First-principles data

compound, symmetry, case, theory, remark, result
Na4Zn, "I4/mmm, tetragonal", -, DFT (PBEsol), doubtful, density of states within about 0.2 eV of the Fermi level 0.459 states/eV per atom
Al3N2As, "I-4m2, tetragonal", constrained to the Ga3N2As lattice, DFT-LDA, -, density of states within about 0.2 eV of the Fermi level 0.135 states/eV per atom
Zr2CS MAX phase, -, ε_biax = -3% in the (10-10) plane, DFT (PBEsol), -, "density of states within about 0.2 eV of the Fermi level 0.176 states/eV per atom; energy relative to the unstrained cell 32.59 meV/atom; mean in-plane stress, positive in tension -11.85 GPa"
AgInSn, "R-3m, rhombohedral", -, DFT (PBEsol), -, density of states within about 0.2 eV of the Fermi level 0.405 states/eV per atom; elastic constant C11 71.32 GPa; elastic constant C12 56.32 GPa; elastic constant C13 51.61 GPa; elastic constant C33 62.75 GPa; elastic constant C44 7.66 GPa
CuCo2Al3, "P4/mmm, tetragonal", -, DFT-LDA, -, density of states within about 0.2 eV of the Fermi level 0.409 states/eV per atom
ZrMo2AlN4, "P3m1, trigonal", -, r2SCAN+SOC, -, density of states within about 0.2 eV of the Fermi level 0.402 states/eV per atom
MnNi3Ga2, "P-3m1, trigonal", -, OFR2, -, density of states within about 0.2 eV of the Fermi level 0.574 states/eV per atom; spin polarisation near the Fermi level -24.96 %; largest spin moment on one atom 3.437 μB
Ti4PdAg3, "P4/mmm, tetragonal", -, DFT-LDA, -, density of states within about 0.2 eV of the Fermi level 1.227 states/eV per atom
TiW2CN2, "P3m1, trigonal", -, DFT (r2SCAN), "doubtful: the cells may be in different spin or electronic states, so their differences needn't come from the stated change", density of states within about 0.2 eV of the Fermi level 0.360 states/eV per atom
NbAsS, "Immm, orthorhombic", uniaxial strain ε = -1.5% along [001], hybrid DFT (HSE06), -, "density of states within about 0.2 eV of the Fermi level 0.307 states/eV per atom; energy relative to the unstrained cell -8.182 meV/atom; uniaxial stress, positive in tension 0.282 GPa"
Ni2AuSn2, P3m1, at 6 GPa, BLYP, -, density of states within about 0.2 eV of the Fermi level 0.450 states/eV per atom
ordered P2Se0.5Te2.5, "C2/m, monoclinic", -, DFT (r2SCAN), doubtful, density of states within about 0.2 eV of the Fermi level 0.345 states/eV per atom
Fe4Al3, "I4/mmm, tetragonal", -, DFT (PBEsol), -, density of states within about 0.2 eV of the Fermi level 0.681 states/eV per atom; spin polarisation near the Fermi level -20.27 %; shear modulus (Hill average) 68.91 GPa; Young's modulus (Hill average) 176.3 GPa; elastic constant C11 168.1 GPa; elastic constant C12 95.87 GPa
Nb2Ni, I4/mcm, +1.6% biaxial strain in the (100) plane, WC, -, density of states within about 0.2 eV of the Fermi level 1.208 states/eV per atom
La4Ag3Zn, "P4/mmm, tetragonal", P = 8 GPa, r2SCAN+SOC, -, density of states within about 0.2 eV of the Fermi level 0.942 states/eV per atom
InSnSb, "F-43m, cubic", constrained to the AgSnSb lattice, OFR2, -, density of states within about 0.2 eV of the Fermi level 0.575 states/eV per atom; mean Fermi velocity 11.45 10⁵ m/s
ordered Ta0.5Nb0.5C, "Pmmn, orthorhombic", -, TM, -, density of states within about 0.2 eV of the Fermi level 0.321 states/eV per atom
Zr8MgAl, "P4/m, tetragonal", -, DFT (PBEsol), -, density of states within about 0.2 eV of the Fermi level 1.009 states/eV per atom; shear modulus (Hill average) 39.25 GPa; Young's modulus (Hill average) 103.0 GPa; elastic constant C11 136.7 GPa; elastic constant C12 55.09 GPa; elastic constant C13 80.59 GPa
HfTe2, "R-3m, rhombohedral", -, SCAN+rVV10, -, density of states within about 0.2 eV of the Fermi level 0.211 states/eV per atom
HfMoS3Te, P3m1, at 4 GPa, DFT (r2SCAN), -, density of states within about 0.2 eV of the Fermi level 0.583 states/eV per atom
WNi, Pmma, -, MS-PBEl, -, density of states within about 0.2 eV of the Fermi level 0.790 states/eV per atom; mean Fermi velocity 3.588 10⁵ m/s
Rh3AsP, "I2_12_12_1, orthorhombic", -, r2SCAN+rVV10+SOC, -, density of states within about 0.2 eV of the Fermi level 0.469 states/eV per atom
SnSi7, P3m1, -, SCAN+rVV10, -, density of states within about 0.2 eV of the Fermi level 0.065 states/eV per atom
YTi2Rh3, P4/mmm, on the lattice of YHf2Rh3, DFT (PBEsol), -, density of states within about 0.2 eV of the Fermi level 0.946 states/eV per atom
Si5CGe4, "I-4m2, tetragonal", P = 6 GPa, HSE12s, -, density of states within about 0.2 eV of the Fermi level 0.018 states/eV per atom
BaRh2Sn, "R-3m, rhombohedral", uniaxial strain ε = +0.75% along [0001], DFT (PBEsol), -, "density of states within about 0.2 eV of the Fermi level 0.707 states/eV per atom; mean Fermi velocity 4.345 10⁵ m/s; energy relative to the unstrained cell 0.335 meV/atom; uniaxial stress, positive in tension 0.601 GPa"
Hf3Si2, "P4/mbm, tetragonal", ε_biax = -0.5% in the (001) plane, revTPSS, -, density of states within about 0.2 eV of the Fermi level 0.699 states/eV per atom
VS2, "R3m, rhombohedral", uniaxial strain ε = -2.4% along [1-100], r2SCAN+rVV10, -, "density of states within about 0.2 eV of the Fermi level 0.195 states/eV per atom; mean Fermi velocity 1.547 10⁵ m/s; spin polarisation near the Fermi level -68.52 %; largest spin moment on one atom 0.945 μB; energy relative to the unstrained cell 5.342 meV/atom; uniaxial stress, positive in tension -4.049 GPa"
In2S, "Cmcm, orthorhombic", -, BEEF-vdW, -, density of states within about 0.2 eV of the Fermi level 0.242 states/eV per atom
WV3C4, "Pmm2, orthorhombic", constrained to the WMo3C4 lattice, DFT-LDA, -, density of states within about 0.2 eV of the Fermi level 1.017 states/eV per atom
Pt8Ga, "I4/mmm, tetragonal", -, DFT (r2SCAN), -, density of states within about 0.2 eV of the Fermi level 0.920 states/eV per atom
VTiCN, "R3m, rhombohedral", P = 2.5 GPa, AM05, -, density of states within about 0.2 eV of the Fermi level 0.404 states/eV per atom; mean Fermi velocity 4.436 10⁵ m/s